step (CH3)3CNH2* → CH3C(CH2)(CH3)NH2* + H* on COD-precovered Ru(0001) (1.3 COD/nm²), 1.59 nm² cell, cod: 1,5-cyclooctadiene | harmonic transition-state theory on rev-vdW-DF2 (remark: this method missed its lab check on clean surfaces' barriers; may be too fast, as any rise to the separated fragments isn't counted) | log10(k_f/s⁻¹) at 200 °C: 6.7 | log10(k_f/s⁻¹) at 300 °C: 7.7 | log10(k_f/s⁻¹) at 400 °C: 8.5
the reaction Mo(PhEt)2* → Mo(cyclo[C(CHCH3)CHCHCHCHCH])(PhEt)* + H* on Mo(110) precovered with 9.1 CO per nm², 1.75 nm² cell, PhEt: ethylbenzene | harmonic transition-state theory on optB88-vdW//rev-vdW-DF2 (remark: the same calculation in rev-vdW-DF2 missed its lab check on clean surfaces' barriers; includes a transfer of charge that depends on the cell, and is probably overstated; may be too fast, as any rise to the separated fragments isn't counted) | log10(k_f/s⁻¹) at 200 °C: 2.9 | log10(k_f/s⁻¹) at 300 °C: 4.4 | log10(k_f/s⁻¹) at 400 °C: 5.5
reaction Ir(EtCp)(chd)* → Ir(cyclo[C(CH2CH2)CHCHCHCH])(chd)* + H* on Ir(100), chd: 1,3-cyclohexadiene | harmonic transition-state theory on rev-vdW-DF2 (remark: this method missed its lab check on barriers; an adsorbed state has a lower form, perhaps behind a barrier) | log10(k_f/s⁻¹) at 200 °C: 7.8 | log10(k_f/s⁻¹) at 300 °C: 8.5 | log10(k_f/s⁻¹) at 400 °C: 9.1